Task: estimate the PBE0-D3(BJ)/SMD//B3LYP-D4 result for the HF-induced Si-Si cleavage of the SiGe model cluster SiH2(OH)-Si(SiH3)2GeH3 in water (3 additional explicit water molecules, 1 M etchant, associative mechanism) (remark: this method missed its lab check; the change with temperature is unreliable).
Answer: log10 of the Eyring rate constant per bond (s⁻¹) at 80 °C and 1 M etchant 2.5

Task: estimate the r2SCAN-D4/SMD//B3LYP-D4 result for the aqueous cleavage of the Si-H bond of Si(OSiH3)3-H (a cluster model of silicon's native oxide) by water (helped by F⁻) (3 additional explicit water molecules, 1 M etchant, associative mechanism) (remark: this method missed its lab check; the change with temperature is unreliable).
Answer: log10 of the Eyring rate constant per bond (s⁻¹) at 80 °C and 1 M etchant 0.5

Task: estimate the DLPNO-CCSD(T)/CBS//B3LYP-D4 plus ωB97M-V/SMD solvation result for cleavage of the Si–O bond in Si(CH3)3-OSiH3, a molecular model of low-k organosilicate glass, by the F⁻ ion in water (3 additional explicit water molecules, 1 M etchant, associative mechanism) (remark: this method missed its lab check; the change with temperature is unreliable).
Answer: log10 of the Eyring rate constant per bond (s⁻¹) at 80 °C and 1 M etchant -2.6

Q: What does PBE0-D3(BJ)/SMD//B3LYP-D4 give for the aqueous cleavage of the Si-H bond of SiH(SiH3)2-H (a cluster model of silicon) by OH⁻ (4 further explicit waters, etchant at 1 mol/L, associative path) (remark: this method missed its lab check; the change with temperature is unreliable)?
A: The log10 of the Eyring rate constant per bond (s⁻¹) at 80 °C and 1 M etchant is 1.6.

Q: What does LC-ωPBE-D3(BJ)/SMD//B3LYP-D4 give for aqueous-phase hydrolytic Si–F bond scission facilitated by NH3 in the Si(SiH3)3–F cluster representing a halogen-etched Si surface (3 additional explicit water molecules, 1 M etchant, associative mechanism) (remark: this method missed its lab check; the change with temperature is unreliable)?
A: The log10 of the Eyring rate constant per bond (s⁻¹) at 80 °C and 1 M etchant is 6.2.

Q: What does ωB97M-V/C-PCM//B3LYP-D4 give for the aqueous oxidation of the Si-Si bond of SiH2(OH)-Si(GeH3)3 (a cluster model of SiGe) by HO2⁻ (3 further explicit waters, etchant at 1 mol/L, multistep oxidation) (remark: this method missed its lab check; the change with temperature is unreliable)?
A: The log10 of the Eyring rate constant per bond (s⁻¹) at 80 °C and 1 M etchant is 9.0.

Q: What does r2SCAN-D4/SMD//B3LYP-D4 give for the aqueous cleavage of the Si-C bond of SiF3-CH3 (a cluster model of a low-k organosilicate) by HF (no further explicit waters, etchant at 1 mol/L, direct path with no adduct) (remark: this method missed its lab check; the change with temperature is unreliable)?
A: The log10 of the Eyring rate constant per bond (s⁻¹) at 80 °C and 1 M etchant is -10.4.

Q: What does r2SCAN-D4/SMD//B3LYP-D4 give for the breaking of the Si-Ge bond in a cluster model of SiGe, SiH2(GeH3)-GeH3, on reaction with F⁻ in the aqueous phase (3 additional explicit water molecules, 1 M etchant, associative mechanism) (remark: this method missed its lab check; the change with temperature is unreliable; ωB97M-V's barriers for Ge and SiGe are far above those from measured etch rates)?
A: The log10 of the Eyring rate constant per bond (s⁻¹) at 80 °C and 1 M etchant is -0.2.

Task: estimate the r2SCAN-D4/SMD//B3LYP-D4 result for the aqueous cleavage of the Si-N bond of SiF3-NHSiH3 (a cluster model of silicon nitride) by H2SO4 (3 further explicit waters, etchant at 1 mol/L, its parts already together, associative path) (remark: this method missed its lab check; the change with temperature is unreliable; rough, as its top isn't a saddle; ωB97M-V's Si-N barriers are far below those from measured etch rates).
Answer: log10 of the per-bond transition state theory rate in s⁻¹ at 80 °C with 1 M preformed etchant complex 5.3 and log10 of the per-bond transition state theory rate in s⁻¹ at 160 °C with 1 M preformed etchant complex 4.9

Task: estimate the ωB97M-V/C-PCM//B3LYP-D4 result for the aqueous cleavage of the Si-O bond of SiH2(SiH3)-OH (a cluster model of silicon) by HF with H3O⁺ (3 additional explicit water molecules, 1 M preassociated etchant, associative pathway) (remark: this method missed its lab check; the change with temperature is unreliable).
Answer: log10 of the per-bond transition state theory rate in s⁻¹ at 80 °C with 1 M preformed etchant complex 3.9

Q: What does PBE0-D3(BJ)/SMD//B3LYP-D4 give for the aqueous cleavage of the Ga-As bond of Ga(OH)2(H2O)-AsH2 (a cluster model of GaAs) by H3PO4 (4 further explicit waters, etchant at 1 mol/L, a path on which the metal first binds the new group) (remark: this method missed its lab check; the change with temperature is unreliable; the metal has fewer neighbors than in many solids, so may react far more easily than its film; the metal may hold too few waters; ωB97M-V's barriers on metals are below measured ones)?
A: The log10 of the Eyring rate constant per bond (s⁻¹) at 80 °C and 1 M etchant is 2.3 and the log10 of the Eyring rate constant per bond (s⁻¹) at 160 °C and 1 M etchant is 4.2.

Q: What does ωB97M-V/C-PCM//B3LYP-D4 give for the reaction of HCl with Hf(OH)3–OHf(OH)3 (model compound for HfO2) that cleaves the Hf–O linkage in aqueous solution (route starting with metal binding of the new group, in 1 M pre-associated etchant with 3 extra explicit solvent waters) (remark: this method missed its lab check; the change with temperature is unreliable; the metal has fewer neighbors than in many solids, so may react far more easily than its film; the metal may hold too few waters; ωB97M-V's barriers on metals are below measured ones; forms with a further bridge, which can be much lower, were left out)?
A: The log10 of the per-bond transition state theory rate in s⁻¹ at 80 °C with 1 M preformed etchant complex is 3.6.